Simulation summary

Calculations on an O atom (bonded to 2 In and 1 Ga; 3.37 Å from the defect) at an O vacancy with one H 3.9 Å away (charge -1; as H on metal; the missing O was bonded to 2 Ga and 1 Zn; the metals nearest to the vacant site are Ga at 1.3 Å, Ga at 2.1 Å, In at 2.1 Å, Ga at 3.3 Å and Ga at 3.4 Å) in a-In–Ga–Zn–O with cation ratio In:Ga:Zn = 1:2:1 with DFT-r2SCAN (remark: such values missed their lab check; a learned potential made the glass; metals trap two of the electrons, and in HSE06 such forms are almost never as stable as charge +1) yield a NQCC C_Q for ¹⁷O of 5.02 MHz and an electric-field-gradient (EFG) asymmetry η of 0.30.
Calculations on the fluorine interstitial next to silicon on the carbon site in 4H-silicon carbide (4H polytype, charge +1, on the C site with 4 Si at 1.89 Å, atom: C with 5 Si at 1.92 to 2.38 Å, 4.0 Å from the defect) with PBEsol ΔSCF on r2SCAN geometries (remark: such values missed their lab check) yield a C 1s XPS chemical shift vs. the equivalent site in the defect-free crystal of 0.73 eV and a C 1s core-level binding energy shift relative to the average over C sites in the perfect crystal of 0.76 eV.
Calculations on substitutional Ga on an Al site near the amorphous Al$_2$O$_3$/amorphous InGaZn$_4$O$_7$ interface (0.0 Å into the amorphous InGaZn4O7 from interface 2, at a site bonded to 4 O) with TASK (remark: one site in one model; shallow levels aren't counted) yield a stable charge state across the a-InGaZn$_4$O$_7$ band gap of 0.00 e.
With r2SCAN molecular dynamics, we obtain for the recoil ejection of SiBr from the surface of pristine Si(100) in the p(2×2) buckled-dimer reconstruction after an uptake of 1.7 Br atoms nm⁻² (kick along the outward normal to the group SiBr as a whole, which has 3 Si-Si bonds to the surface and whose Si lies 2.08 Å below the highest atom, 1.18 nm² cell at 0 K) (remark: not checked against measurements) a kinetic energy left in the outward centre-of-mass motion of SiBr once free of the surface, estimated for a recoil of 16.93 eV of 7.67 eV and a kinetic energy left in the outward centre-of-mass motion of SiBr once free of the surface, estimated for a recoil of 21.08 eV of 13.00 eV.
With r2SCAN+rVV10, we obtain for the band of the antisymmetric Si-C stretch of CH3 bonded to Si and W (one mode per cell) at the reacting site after the step SiMe3(NMe2) → SiMe3* + NMe2* on pristine W(110) (1.1 nm² cell) (remark: not checked against measurements; the product may have lower forms) an I$_{IR}$ per cell (E ⊥ surface) of 0.0 km/mol.
Calculations on the aqueous oxidation of the Si-P bond of SiH2(OH)-PH2 (a cluster model of phosphorus-doped silicon) by H2O2 with HCl (3 further explicit waters, etchant at 1 mol/L, its parts already together, multistep oxidation) with PBE0-D3(BJ)/SMD//B3LYP-D4 (remark: this method missed its lab check; the change with temperature is unreliable) yield a log10(k$_{Eyring}$/s⁻¹) per bond at 80 °C with 1 mol/L pre-associated etchant of -0.7.
Calculations on the reaction TiCpCl* → Ti(Cp)* + Cl* on Si/Ti-terminated Ti5Si3(0001) with rev-vdW-DF2 (remark: the program warned about an electronic state) yield a d$_{TS}$(Ti-Cl), breaking bond of 2.80 angstrom, an absolute value of the transition-state imaginary frequency, frozen slab of 34 cm⁻¹, a q$_{Bader}$(ads) at the TS of 0.01 e and a zero-point energy contribution to the forward activation barrier of 0.09 eV.
Calculations on a Hf atom (in C6H18HfN3; bonded to 3 N, and to 2 O of the surface) of the adsorbed product of the step O-H* + Hf(NMe2)4 → O-Hf(NMe2)3* + HNMe2 on hydroxylated wurtzite ZnO(10-10), with 3.0 terminal OH, 3.0 bridging OH and 3.0 H2O per nm² (coverage 0.75 per nm²) with r2SCAN ΔSCF on r2SCAN+rVV10 geometries (remark: not checked against measurements; the product may have lower forms; less sure for a transition metal in a compound) yield a Hf 4f7/2 chemical shift ΔE$_B$ relative to Hf with 4 N nearest neighbours in Hf(NMe2)4 vapour of -0.29 eV, an initial-state core-level binding-energy shift of Hf 4f7/2 relative to Hf bonded to 4 N in TDMAH gas of 0.42 eV and a ΔE$_{FS}$, final-state Hf 4f7/2 shift relative to Hf with 4 N neighbors in free Hf[N(CH3)2]4 of -0.71 eV.
Calculations on Au on Hf's site in HfZrO4 (Pc) (net spin 0 μB at charge -1 and 1 μB at charge -2) with DFT-r2SCAN (remark: such energies were too low in their lab check) yield a vertical emission energy for radiative capture of an electron by the defect in charge state -1 of 1.00 eV and a vertical defect-to-conduction-band transition energy, initial charge -2 of 3.24 eV.
Calculations on loss of one I atom from adsorbed AlClI to the surface, forming AlCl* and I*, on Al-terminated NiAl(100) with rev-vdW-DF2 (remark: the saddle is mainly another motion than the bond's breaking) yield a d$_{TS}$(Al-I), breaking bond of 2.90 angstrom, an absolute value of the transition-state imaginary frequency, frozen slab of 11 cm⁻¹, a q$_{Bader}$(ads) at the TS of -0.85 e and a zero-point energy contribution to the forward activation barrier of 0.00 eV.
Calculations on indium on the nitrogen site in tantalum nitride (TaN) (P$\bar{6}$m2) with DFT-r2SCAN (remark: not checked against measurements; may not be converged with the cell's size) yield an E$_{sol}$(In) vs. bulk In and N$_2$ of 13.85 eV.
With r2SCAN ΔSCF, we obtain for an O atom (of a hydroxyl; neighbours Zn at 1.98 Å (which has 3 O), Zn at 2.02 Å (4 O), Zn at 2.34 Å (6 O); H at 1.002 Å; 1.0 Å from the defect) at interstitial H (charge -1; as a hydroxyl; nearest metals Zn at 2.4 Å, Zn at 2.5 Å, Zn at 2.7 Å, Zn at 2.8 Å and Zn at 2.8 Å) in amorphous In-Zn oxide (In:Zn = 1:5) (remark: a learned potential made the glass; it may ionize in a larger cell; metals trap two of the electrons, and in HSE06 such forms are almost never as stable as charge +1; without the cell's charged background, about 0.2 eV higher per unit of positive charge) an O 1s core-level binding energy shift relative to the O average in the defect-free film of 0.38 eV.
Calculations on an unsupported 8-cation-layer (011) slab cleaved from ferroelectric o-HfO$_2$ (Pca21) (polar axis c, with 1 H2O taken up on each face and 1 × (H⁺ taken off on the positive face and H⁺ added on the negative face) per 37 Å² cell) with one-shot HSE06 on r2SCAN+rVV10 orbitals and geometries (remark: not checked against measurements; the bare film is only metastable) yield a cumulative H$_2$O adsorption energy per cell on the initially bare film (negative if energetically favoured) of -4.239 eV.
With DFT-r2SCAN, we obtain for the Al_Si–H complex near the interface between SiO$_2$ and the polar faces of 4H-SiC (5.9 Å into the 4H-SiC from interface 1, the Si face, (0001), of 4H-SiC against SiO2) (remark: one site in one model; not checked against measurements) an energy change on passivation with the atomic chemical potential set by H$_2$ molecules and the Fermi level at the center of the 4H-SiC bandgap (negative if energy is released) of 1.26 eV.
Calculations on the decomposition of SiH$_3$Cl* into SiH$_2$Cl* and H* over Si-terminated C54 TiSi$_2$(111) with CH$_3$ preadsorbed at 10.3 × 10¹⁴ cm⁻² (1.36 nm² cell) with harmonic transition-state theory on rev-vdW-DF2 (remark: this method missed its lab check on clean surfaces' barriers; the layer has a lower arrangement that the search missed; the surface itself rearranges; counts from the reactant's rearranged layer; the top may be too high, as its layer is in a higher form than the reactant's; may include a further rebuilding of the surface; the barrier may be too low, as DFT didn't follow the whole path) yield a base-10 logarithm of the reaction probability per incident gas molecule at 300 °C, if not blocked by the layer of -18.6.
With optB86b-vdW, we obtain for a bilayer of GaSe-type GaInSe2 (Se-In-Ga-Se from the bottom) on GaSe-type GaInSe2 (Se-Ga-In-Se from the bottom) sliding from AbbA BccB to AbbA CaaC stacking (sites lettered from the bottom, anions in capitals) (remark: the same calculation in r2SCAN+rVV10 missed its lab check; sensitive to the choice of valence shells) a shear domain-wall width w from the Frenkel-Kontorova (FK) model of 3.83 nm.
With RPBE//r2SCAN+rVV10, we obtain for the etch reaction SnF4(s) + 4 CH3OH(g) → Sn(OCH3)4(g) + 4 HF(g) of SnF$_4$ (bulk) (I4/mmm) (remark: only r2SCAN+rVV10 has a lab check's verdict) an overall reaction energy, normalised to the number of atoms removed of 1.76 eV.
Calculations on the gas-phase dissociation VH(NHMe)3⁻ → V(NHMe)3⁻ + H with ωB97M-V//ωB97X-D3(BJ) (remark: not checked against measurements) yield a dissociation energy D_0 of 2.91 eV.
With DFT-r2SCAN, we obtain for cubic ZnS (F-43m) with Br on 6.25% of the S sites (1.6×10²¹ cm⁻³) (periodic array of neutral dopants, at the undoped r2SCAN lattice, no spin-orbit coupling) (remark: the same calculation in HSE06 missed its lab check) a computed ΔE$_g$ (undoped host, same electron density, jellium background) of -0.031 eV.
With optB88-vdW//rev-vdW-DF2, we obtain for Nb(CH$_3$)$_3$Cl$_2$* → Nb(CH$_3$)$_3$Cl* + Cl* on Si-terminated NbSi$_2$(10$\bar{1}$2) with 13.7 Si/nm² preadsorbed (1.53 nm² cell) (remark: the same calculation in rev-vdW-DF2 missed its lab check on clean surfaces' barriers; the layer has a lower arrangement that the search missed; the barrier may be too high, as the path starts above the reactants' lowest state) a transition-state energy relative to the gas-phase reactant of -0.15 eV and a difference in gas-referenced transition-state energy between the covered and clean surfaces (covered − clean) of 1.15 eV.
With PBE0-D3(BJ)/SMD//B3LYP-D4, we obtain for H$_3$O⁺-mediated Ge–Si bond hydrolysis in GeH(SiH$_3$)$_2$–SiH$_3$ (SiGe cluster model) in aqueous solution (3 further explicit waters, etchant at 1 mol/L, direct path with no adduct) (remark: this method missed its lab check; the change with temperature is unreliable; ωB97M-V's barriers for Ge and SiGe are far above those from measured etch rates) a log10 k (Eyring, per bond, k in s⁻¹, 80 °C, 1 M etchant) of -18.8 and a log10 k (Eyring, per bond, k in s⁻¹, 160 °C, 1 M etchant) of -14.6.
With r2SCAN+rVV10//rev-vdW-DF2, we obtain for NH$_3$(ad) → NH$_2$(ad) + H(ad) on Cp/Mo(321) (Cp precoverage 2.4 × 10¹⁴ cm⁻²) (1.67 nm² cell) (remark: the same calculation in rev-vdW-DF2 missed its lab check on clean surfaces' barriers; the layer has a lower arrangement that the search missed) an activation energy from the adsorbed reactant of 0.69 eV.
With r2SCAN+rVV10, we obtain for an orthorhombic (Pca2_1) Hf$_{0.5}$Zr$_{0.5}$O$_2$(001) ferroelectric capacitor with N-terminated ZrN(111) electrodes at zero bias (8 cation planes thick, ordered alloy, rock-salt ZrN strained to fit the film, abrupt single-domain model, polarization counted from cubic fluorite, planes counted from the interface that the polarization points away from) (remark: not checked against measurements; the electrode is strained by up to 6.7%; an electrode reconstructed) a local density of states at the Fermi energy in cation plane 7 of 0.00081 per eV per cation and a local density of states at the Fermi energy in cation plane 8 of 0.013 per eV per cation.
Calculations on the reaction O-Sb(OEt)2* + H2O → O-Sb(OH)(OEt)* + EtOH (co-reactant's ligand exchange; following O-H* + Sb(OEt)3 → O-Sb(OEt)2* + EtOH; the grafted Sb is bonded to one O of the surface) on α-cristobalite SiO$_2$(101) with single silanols (one OH per surface Si) at 4.9 per nm² (1.63 nm² cell) with ωB97M-V//r2SCAN+rVV10 (remark: r2SCAN+rVV10 missed its lab check on barriers) yield an energy barrier measured from the adsorbed state of 0.99 eV, an apparent activation energy (TS relative to the separated reactants) of 0.27 eV, a reverse activation energy from the adsorbed products of 0.11 eV and an overall energy barrier including desorption (largest rise from any state to a later one) of 1.00 eV.